When Al2PBi (P3m1) (+2.4% biaxial strain in the (11-20) plane, other dimensions held) is calculated with PBEsol, the E_strain is 12.22 meV atom⁻¹ and the average in-plane stress (σ_xx + σ_yy)/2 (tensile > 0) is 2.988 GPa. When chalcopyrite MgSiN2 (I-42d) (-3.6% biaxial strain in the (001) plane, other dimensions held) is calculated with r2SCAN+D4, the E_strain is 40.80 meV atom⁻¹ and the average in-plane stress (σ_xx + σ_yy)/2 (tensile > 0) is -18.37 GPa. When BiNiO3 (R3c) (+4.5% biaxial strain in the (11-20) plane) is calculated with SevenNet-l3i5 (machine-learned potential), the E_strain is 24.95 meV atom⁻¹ and the average in-plane stress (σ_xx + σ_yy)/2 (tensile > 0) is 6.876 GPa. We ran LDA on Zn5S2Se2Te (I-4m2) (+1% uniaxial strain along [001]) and found that its E_strain is 0.359 meV atom⁻¹ and its uniaxial stress (tension positive) is 0.543 GPa. When ZrSnSe4 (I-4) (+1.5% biaxial strain in the (110) plane) is calculated with SevenNet-0 (machine-learned potential), the E_strain is 0.665 meV atom⁻¹ and the average in-plane stress (σ_xx + σ_yy)/2 (tensile > 0) is 0.216 GPa. When Fe2C (Pnnm) (+3% biaxial strain in the (100) plane) is calculated with SevenNet-l3i5 (machine-learned potential), the E_strain is 9.666 meV atom⁻¹ and the average in-plane stress (σ_xx + σ_yy)/2 (tensile > 0) is 5.415 GPa. We ran PET-OMat-S+D3(BJ) (machine-learned potential) on TiSn2S3Se3 (P3m1) (-1.5% biaxial strain in the (0001) plane) and found that its E_strain is 4.195 meV atom⁻¹ and its average in-plane stress (σ_xx + σ_yy)/2 (tensile > 0) is -2.018 GPa. We ran GFN1-xTB (tight binding) on GeSi2 (Cm) (+1.5% biaxial strain in the (001) plane, other dimensions held) and found that its E_strain is 5.581 meV atom⁻¹ and its average in-plane stress (σ_xx + σ_yy)/2 (tensile > 0) is 2.517 GPa. We ran PBEsol on BiSbSTe2 (Pm) (+1.5% biaxial strain in the (001) plane) and found that its E_strain is 2.653 meV atom⁻¹ and its average in-plane stress (σ_xx + σ_yy)/2 (tensile > 0) is 0.913 GPa. When LaScNb2O8 (I-4) (-1.5% uniaxial strain along [001]) is calculated with MACE-MPA-0 (machine-learned potential), the E_strain is 1.162 meV atom⁻¹ and the uniaxial stress (tension positive) is -1.886 GPa. We ran PBE+D3(BJ) on Sn2GeSe6 (C2/m) (+2.4% biaxial strain in the (001) plane, other dimensions held) and found that its E_strain is 7.350 meV atom⁻¹ and its average in-plane stress (σ_xx + σ_yy)/2 (tensile > 0) is 1.908 GPa. When W2MoCrN4 (P-3m1) (+0.75% uniaxial strain along [11-20]) is calculated with MACE-MPA-0 (machine-learned potential), the E_strain is 0.761 meV atom⁻¹ and the uniaxial stress (tension positive) is 3.322 GPa. We ran PET-OMat-S (machine-learned potential) on wurtz-stannite Cu2ZnSiS4 (-2.4% biaxial strain in the (001) plane) and found that its E_strain is 10.83 meV atom⁻¹ and its average in-plane stress (σ_xx + σ_yy)/2 (tensile > 0) is -4.002 GPa. We ran MACE-MPA-0+D3(BJ) (machine-learned potential) on HfSSe (Pm) (-1.5% biaxial strain in the (001) plane, other dimensions held) and found that its E_strain is 5.181 meV atom⁻¹ and its average in-plane stress (σ_xx + σ_yy)/2 (tensile > 0) is -2.540 GPa. We ran r2SCAN on RbFeF4 (P4/mmm) (+2% biaxial strain in the (001) plane) and found that its E_strain is 6.131 meV atom⁻¹ and its average in-plane stress (σ_xx + σ_yy)/2 (tensile > 0) is 2.910 GPa. When Ta2W3N5 (Cm) (+3% biaxial strain in the (010) plane, other dimensions held) is calculated with MACE-MPA-0 (machine-learned potential), the E_strain is 41.86 meV atom⁻¹ and the average in-plane stress (σ_xx + σ_yy)/2 (tensile > 0) is 19.37 GPa. We ran rigid-ion Morse (force field) on TiGe3O8 (C2/m) (+1% biaxial strain in the (010) plane) and found that its E_strain is 2.771 meV atom⁻¹ and its average in-plane stress (σ_xx + σ_yy)/2 (tensile > 0) is 4.493 GPa. We ran SevenNet-0 (machine-learned potential) on In3PAsBi (Pm) (+1.6% biaxial strain in the (001) plane, other dimensions held) and found that its E_strain is 4.192 meV atom⁻¹ and its average in-plane stress (σ_xx + σ_yy)/2 (tensile > 0) is 1.287 GPa. We ran r2SCAN on CdHg3Se4 (P-43m) (-1.5% biaxial strain in the (001) plane, other dimensions held) and found that its E_strain is 4.766 meV atom⁻¹ and its average in-plane stress (σ_xx + σ_yy)/2 (tensile > 0) is -1.693 GPa. When Ge5Si7 (P3m1) (-2% uniaxial strain along [1-100]) is calculated with PBEsol, the E_strain is 3.654 meV atom⁻¹ and the uniaxial stress (tension positive) is -2.792 GPa. We ran PET-MAD-S 1.6 (machine-learned potential) on a 2D sheet of Nb2MoReSeS7 (+3% biaxial strain in its plane) and found that its E_strain is 23.91 meV atom⁻¹ and its mean normal membrane stress (tension positive) is 3.907 N/m. We ran EAM (force field) on Fe3CoPdNi (Amm2) (-0.75% uniaxial strain along [001]) and found that its E_strain is 0.079 meV atom⁻¹ and its uniaxial stress (tension positive) is -0.269 GPa. We ran PBEsol on Al2TaNbO8 (Pnc2) (-0.75% biaxial strain in the (100) plane) and found that its E_strain is 1.633 meV atom⁻¹ and its average in-plane stress (σ_xx + σ_yy)/2 (tensile > 0) is -3.220 GPa. When kieserite-type MgH2SeO5 (C2/c) (-3% uniaxial strain along [010]) is calculated with PBE, the E_strain is 2.001 meV atom⁻¹ and the uniaxial stress (tension positive) is -1.692 GPa.